DFT results

HfO2 (polar orthorhombic Pca2₁) doped with Gd on 6.25% of the cation sublattice and charge-balanced by vacancies on 1.56% of O sites, (111) film at +1% biaxial strain, one quasi-random Hf30Gd2O63 cell, single domain, axis 1 the long one and 3 along the polarization as counted from fluorite | r2SCAN (remark: not checked against measurements) | e33 -1.28 C/m² | e31 -2.17 C/m² | e32 -1.56 C/m² | e15 -0.37 C/m² | e24 0.57 C/m²
amorphous In-Ga oxide (In:Ga = 2:1), In atom (neighbours O at 2.03, 2.12, 2.14, 2.14, 2.48 and 2.52 Å; nearest metal Ga at 3.16 Å; 2.4 Å from the defect) at interstitial H (charge +1; as a hydroxyl; nearest metals Ga at 2.4 Å, In at 2.4 Å, Ga at 2.6 Å, Ga at 2.6 Å and In at 2.8 Å) | LAK on r2SCAN geometries (remark: such values missed their lab check, which had only other elements; a learned potential made the glass; includes a lasting rearrangement of the glass) | quadrupole coupling constant C_Q of ¹¹⁵In -329 MHz | quadrupolar asymmetry 0.30
splitting of chemisorbed CHCHCHCHC into adsorbed CCHCHCHC and a hydrogen adatom on Al-terminated θ-CuAl2(001) | optB88-vdW//rev-vdW-DF2 (remark: not checked against measurements) | reaction energy E_rxn, non-interacting separate adsorbates 0.10 eV
the gas-phase reaction CF4 → CF3 + F | a collision-limit estimate on ωB97M(2)//PBE0-D3(BJ) with Lindemann falloff (remark: not checked against measurements) | decadic logarithm of the maximum rate coefficient in s⁻¹ at 300 °C in 100 Pa of N2 -33.0
pristine C54-TiSi2(001), reaction Ru(chd)(CO)3 → Ru(chd)(CO)2* + CO* (with further changes of bonds; Ru(chd)(CO)3 = tricarbonyl(1,3-cyclohexadiene)ruthenium), 1.57 nm² cell | optB88-vdW//r2SCAN+rVV10 (remark: r2SCAN+rVV10 missed its lab check on barriers; includes a rearrangement of the surface; other bonds change too; the adsorbed molecule has a nearly broken bond; the slab has a lower form) | activation energy from the adsorbed state 0.75 eV
gas-phase dissociation SnMe3Ph⁻ → SnMe2Ph⁻ + CH3 | ωB97M-V//ωB97X-D3(BJ) (remark: not checked against measurements; the ion is at best metastable) | dissociation energy at 0 K 0.54 eV
α-tin monoxide (space group #129), substitutional indium impurity at the tin site (In_Sn), charge -1, atom: O with 3 Sn at 2.17 to 2.19 Å and 1 In at 2.39 Å, 2.4 Å from the defect | r2SCAN ΔSCF (remark: such values missed their lab check) | O 1s core-level shift (CLS) referenced to the ideal bulk crystal -0.38 eV | initial-state component of the oxygen 1s XPS chemical shift, referenced to the defect-free host -0.40 eV | final-state relaxation contribution to the O 1s BE shift from the perfect-lattice value 0.02 eV
reaction SiI* → I* + Si* on Mo/Si-terminated tetragonal MoSi2(110) | rev-vdW-DF2 (remark: this method missed its lab check; no saddle, as the path falls straight to the products) | activation energy along the proposed path, from the adsorbed reactant 0.03 eV